First-principles data

Crystal  Space group  Functional  N(E) within ~0.2 eV of E_F [states/eV per atom]  Electron spin polarization in an energy window around E_F [%]  max. atomic spin moment m_s [μ_B]
VWSSe3  P3m1  PBE+D3(BJ)  0.226  -22.89  0.835